Simulation summary

Within DFT (LDA), the point defect P_Ge in rhombohedral GeSi6C in R3m (site fraction 1/4) is found to have a density of states within about 0.4 eV of the Fermi level of 0.130 states/eV per atom.